Simulation summary

crystal & space group & functional & result \\
\hline
RbK2CrCl6 & P21/c & r²SCAN+U+rVV10 & local magnetic moment on Cr 2.75 μ_B \\
Ti$_{4}$Zn$_{3}$Al$_{2}$ intermetallic & C2/m & DFT (r2SCAN) & maximum sphere-projected spin moment 0.85 μ_B \\
Br9 Te1 W1 & P2$_{1}$/m & r²SCAN+U+rVV10 shifted to the HSE06 gap & computed absorption threshold measured from the band-gap energy 0.13 eV; threshold energy for direct absorption of 10 per micrometer 2.44 eV; coefficient of direct absorption for 589 nm light 9.4 per μm; ideal solar cell efficiency η (thickness L = 0.5 μm, direct absorption) 26.0 % \\
Rb$_{2}$K$_{2}$ZnAs$_{2}$ (rubidium potassium zinc arsenide) & R-3m & r²SCAN+rVV10 & hole effective mass in the ab plane 2.4 m_0; hole effective mass along [001] 7.4 m_0 \\
CaVSi4O10 & P4/ncc & r²SCAN+U shifted to the HSE06 gap & threshold energy for direct absorption of 1 per micrometer 4.54 eV; computed absorption threshold measured from the band-gap energy 1.26 eV; threshold energy for direct absorption of 10 per micrometer 5.55 eV; coefficient of direct absorption for 589 nm light 0.00 per μm; ideal solar cell efficiency η (thickness L = 0.5 μm, direct absorption) 0.1 % \\
Sc$_{2}$WRuC$_{3}$ (scandium tungsten ruthenium carbide) & Cm & DFT (r2SCAN) & ε$_{2}$^inter(3 eV) 11; ε$_{2}$^inter(5 eV) 9.7 \\
Ce$_{5}$Fe$_{2}$B$_{6}$ (cerium iron boride) & R-3m & DFT (r2SCAN) & mean Ce Bader volume 25.0 Å3; mean Fe Bader volume 14.4 Å3; mean B Bader volume 8.1 Å3 \\
RbLiPm$_{2}$Se$_{4}$ (rubidium lithium promethium selenide) & Cmcm & r²SCAN+rVV10 & average electron effective mass 0.53 m_0 \\
Y2GeBr2 & P-3m1 & hybrid DFT (HSE06) & computed VBM–CBM gap 0.5 eV \\
Ag$_{8}$ZnAl$_{2}$ intermetallic & C2/m & DFT (r2SCAN) & spectral reflectance R(λ) at 450 nm 63 %; spectral reflectance R(λ) at 550 nm 68 %; spectral reflectance R(λ) at 633 nm 78 %; spectral reflectance R(λ) at 650 nm 80 % \\
SrBeAsF & P4/nmm & DFT (r2SCAN) & absolute value of eQV_zz/h at the beryllium nucleus 0.015 MHz; highest Be NQR frequency 0.007 MHz; V$_{zz}$ at the As nucleus -3.15 ×10²¹ V/m²; EFG asymmetry parameter η at the As site 0.00; absolute value of eQV_zz/h at the arsenic nucleus 23.7 MHz; highest As NQR frequency 11.8 MHz \\
Pt2Cu5Au2 & C2/m & DFT (r2SCAN) & spectral reflectance R(λ) at 450 nm 55 %; spectral reflectance R(λ) at 550 nm 61 %; spectral reflectance R(λ) at 633 nm 65 %; spectral reflectance R(λ) at 650 nm 65 % \\